| crystal | space group | system | theory | remark | result |
|---|---|---|---|---|---|
| InAs (F-43m) with Tl on 3.12% of the In sites (5.6×10²⁰ cm⁻³) | - | periodic array of neutral dopants, at the undoped r2SCAN+rVV10 lattice, no spin-orbit coupling | r²SCAN | not checked against measurements | shift of the valence band edge on doping (aligned at the host's cores) 0.014 eV; spectral weight kept by the valence band edge 100 %; share of the valence band edge on Tl 1.0 %; shift of the conduction band edge on doping (aligned at the host's cores) -0.039 eV; spectral weight kept by the conduction band edge 99 %; share of the conduction band edge on Tl 2.4 % |
| antipolar orthorhombic (Pbca) Hf0.5Zr0.5O2 with Al on 6.25% of the cation sites, Ga on 6.25% of the cation sites and compensating vacancies on 3.12% of the O sites | - | stress-free, one quasi-random Hf14Zr14Al2Ga2O62 cell | PBEsol | not checked against measurements | shortest edge of the pseudocubic cell 5.007 Å; middle edge of the pseudocubic cell 5.038 Å; longest edge of the pseudocubic cell 5.168 Å |
| non-crystalline In–Ga–Zn oxide with [In]:[Ga]:[Zn] = 5:1:6 | - | Ga atom (neighbours O at 1.82, 1.82 and 1.82 Å; H at 1.66 Å; nearest metal Zn at 3.10 Å; 1.66 Å from the defect) at an O vacancy holding two H (charge 0; as two H on metals; the missing O was bonded to 2 In and 1 Ga; nearest metals Ga at 1.8 Å, In at 2.1 Å, Zn at 3.0 Å, In at 3.2 Å and Zn at 3.4 Å) | HSE06 ΔSCF on r2SCAN geometries | not checked against measurements; a learned potential made the glass; includes a lasting rearrangement of the glass | core-level Ga 2p binding-energy shift (relative to its element's mean in the defect-free film) 0.29 eV |
| W(110) at a terrace loading of 0.9 F/nm² | - | etch step *WO2 + *F → WO2F(g) (the W is an adatom, and takes F from the terrace), surface unit cell of 1.13 nm² | RPBE//r2SCAN+rVV10 | not checked against measurements | reaction energy (to the adsorbed products, before desorption) -0.20 eV |
| non-crystalline In–Ga–Zn oxide with [In]:[Ga]:[Zn] = 2:1:1 | - | Ga atom (bonded to 5 O at 1.85 to 2.32 Å), pristine, quenched model 1 | r²SCAN | such values missed their lab check; a learned potential made the glass | quadrupole coupling C_Q of ⁷¹Ga -18.2 MHz; field-gradient asymmetry η 0.83 |
| hydroxylated α-cristobalite SiO2(101) with 4.9 single silanols per nm² | - | reaction O-H* + SiMe3Cl + pyridine → O-SiMe3* + pyridine·HCl (first ligand exchange), surface cell area 1.63 nm² | r2SCAN+rVV10 | this method missed its lab check on barriers | activation barrier (from the adsorbed state) 0.96 eV; transition-state energy (relative to the separated reactants) -0.46 eV; reverse barrier (from the adsorbed products) 1.29 eV; overall barrier (largest rise from any state to a later one, desorption included) 0.99 eV |
| interstitial hydrogen near the Si3N4/Si(001) heterointerface | - | 1.3 Å from interface 2 in a-Si3N4, bonded to 1 N for q = +1 and to 1 Si for q = -1 | HISS | one site in one model; a lower state of another sort isn't counted; the defect moves or rebonds away from this site; its depth differs with its charge; the same calculation in HSE06 missed its lab check | effective correlation energy U (charge 0) -3.13 eV |
| solid C2H8GeO (SMILES CO[CH2][GeH3]) | - | molecular crystal, space group Pna21, 8 formula units per primitive cell, hypothetical packing copied from the Si analogue | r2SCAN-D4//rev-vdW-DF2 | the same calculation in rev-vdW-DF2 missed its lab check on differences between like compounds | static sublimation energy (no vibrations) 44.7 kJ/mol; sublimation enthalpy at 298 K (estimated as the static energy minus 2RT) 39.8 kJ/mol; D4 dispersion part of the static sublimation energy 23.8 kJ/mol |
| rutile SnO2 | P42/mnm | Se-for-O substitution (Se_O) | r²SCAN | this charge state isn't settled | local moment on the Se atom (charge +1, in its PAW sphere) 0.41 μB |
| [Sb(OH)3](aq) + C6H8O7 ⇌ [Sb(C6H6O7)(OH)](aq) + 2 H2O | - | ligand, in any protonation state: citrate | DLPNO-CCSD(T)/CBS//B3LYP-D4 plus ωB97M-V/SMD solvation with no outer waters | not checked against measurements, and ωB97M-V/SMD's mean absolute error on binding constants is 8.1 log units | log10 of the equilibrium constant at 25 °C 4.4 |
| gaseous Fe(CO)3(PH3) | - | name: tricarbonyl(phosphine)iron | ωB97M-V//ωB97X-D3(BJ) | a ground state's spin is unsure | change in the cation's energy on relaxing from the neutral's geometry -0.69 eV; change in the anion's energy on relaxing from the neutral's geometry -0.56 eV |
| adatom of hydrogen on the (110)-oriented niobium surface | - | hydrogen in the energetically favored site, area density 1.6 nm⁻² | r2SCAN+rVV10 on rescaled rev-vdW-DF2 geometries | the same calculation in rev-vdW-DF2 missed its lab check on pure metals | adsorption energy (H taken from gaseous ½ H2, negative if exothermic) -1.05 eV |
| Si at the Σ3 (112)[1-10] symmetric tilt grain boundary in fcc Rh | - | 1.41 solute atoms per nm² | r²SCAN | this method missed its lab check | segregation energy from its most stable site in bulk Rh (negative if bound) (most stable site) -0.41 eV |
| zinc-blende Si0.5Ge0.5 | - | Re-for-Si substitution (Re_Si), ordered compound, not a random alloy, M_tot(q = +1) = 2 μB, M_tot(q = 0) = 1 μB | DD-r2SCAN | such values missed their lab check | emission width at 0 K (electron capture at charge +1) 0.09 eV |
| GaN | - | Cd-for-Ga substitution (Cd_Ga), under the most favourable growth conditions for the dopant, Δμ_Cd = 0 eV and Δμ_Ga = -0.27 eV relative to the elemental phases | r2SCAN with HSE06 band edges | not checked against measurements | formation energy with Fermi level at valence band top (charge 0) 3.84 eV; formation energy with Fermi level at valence band top (charge -1) 4.64 eV; formation energy with Fermi level in mid gap 3.03 eV |
| hydroxylated (111)-oriented slab of bixbyite Y2O3 with 3.1 bridged OH groups per nm² | - | C atom (in C2H5S; bonded to 2 H, C and S) of the adsorbed product of the step OH* + EtSH → SEt* + H2O, at a coverage of 0.52/nm² | PBEsol ΔSCF on r2SCAN+rVV10 geometries | not checked against measurements; the product may have lower forms | core-level C 1s binding-energy shift (relative to C bonded to 2 H, C and S in gaseous EtSH) -1.92 eV |